{"formula": "W2GeSi3", "sg": "Cm", "case": "+2% uniaxial strain along [001]", "xc": "LDA", "theoretical energy band gap [eV]": 0.00}